First-principles data

Calculations on interstitial N next to a vacancy of Zr in Zr4Al3 (P6/mmm) (vacancy on the 2d Zr site) with r2SCAN + defect scattering theory (remark: not checked against measurements; probably only metastable against splitting into two defects) yield a Δρ$_{0}$,avg/c in the dilute limit of 62.3 μΩ cm per at.%, a dilute-limit defect resistivity per at.% for current along a of 77.1 μΩ cm per at.% and a specific residual resistivity along the c axis (dilute limit) of 32.9 μΩ cm per at.%.
With PBEsol + defect scattering theory, we obtain for interstitial O next to a vacancy of Ca in CaSi (Cmcm) (remark: not checked against measurements; only metastable, as the same atoms are lower as a pair) a Δρ$_{0}$,avg/c in the dilute limit of 49.5 μΩ cm per at.%.
Calculations on a complex of a vacant Zr site and a H interstitial defect in zirconium disilicide (Cmcm) with RPBE + defect scattering theory (remark: not checked against measurements) yield a Δρ$_{0}$,avg/c in the dilute limit of 33.7 μΩ cm per at.%.
Calculations on a complex of a vacant Si site and an O interstitial defect in dinickel silicide (Pnma) with RPBE + defect scattering theory (remark: not checked against measurements) yield a Δρ$_{0}$,avg/c in the dilute limit of 35.5 μΩ cm per at.%.
Calculations on interstitial C next to a vacancy of Al in Al8Mo3 (C2/m) (vacancy on the 4i Al site whose nearest neighbor is Al at 2.68 Å, cell with β = 101°) with PBEsol + defect scattering theory (remark: not checked against measurements; only the initial slope, as a whole at.% may add far less; may not be converged with the cell's size; it's magnetic in only some functionals; may not be converged with the k-points) yield a Δρ$_{0}$,avg/c in the dilute limit of 5090 μΩ cm per at.%.
Calculations on C at a vacancy of Ni near Ni on Al's site in Ni2Al3 (P-3m1) (replacing one 2d Al atom) with PBEsol + defect scattering theory (remark: not checked against measurements; another form has nearly the same energy) yield a Δρ$_{0}$,avg/c in the dilute limit of 27.1 μΩ cm per at.%.
Calculations on substitutional Cl (Cl_Re) in the off-centre configuration in Al$_{6}$Re (Cmcm) with r2SCAN + defect scattering theory (remark: not checked against measurements; only the initial slope, as a whole at.% may add far less; may depend on the cell's size) yield a Δρ$_{0}$,avg/c in the dilute limit of 159 μΩ cm per at.%, a dilute-limit defect resistivity per at.% for current along a of 257 μΩ cm per at.%, a b-axis residual resistivity per atomic percent in the dilute limit of 111 μΩ cm per at.% and a specific residual resistivity along the c axis (dilute limit) of 109 μΩ cm per at.%.
Calculations on a complex of a vacant Al site and a N interstitial defect in Al$_{5}$Mo (R$\bar{3}$c) (vacant Al 18e position) with PBEsol + defect scattering theory (remark: not checked against measurements; probably only metastable against splitting into two defects) yield a Δρ$_{0}$,avg/c in the dilute limit of 31.2 μΩ cm per at.%.
With PBEsol + defect scattering theory, we obtain for a complex of a vacancy and a N interstitial defect in rhodium metal (Fm$\bar{3}$m) a residual resistivity per atomic percent in the dilute limit of 4.81 μΩ cm per at.%.
With LAK + defect scattering theory, we obtain for a complex of a vacant Ni site and a N interstitial defect in Ni$_{5}$Al$_{3}$ (Cmmm) (vacancy at the 2a Wyckoff position of Ni, a axis shorter than b axis) (remark: not checked against measurements) a Δρ$_{0}$,avg/c in the dilute limit of 41.7 μΩ cm per at.%.
Calculations on one extra Cl atom in platinum dialuminide (Fm$\bar{3}$m) (kick-out configuration on an Pt site) with LAK + defect scattering theory (remark: not checked against measurements; less reliable, as a host atom has left its site) yield a residual resistivity per atomic percent in the dilute limit of 17.7 μΩ cm per at.%.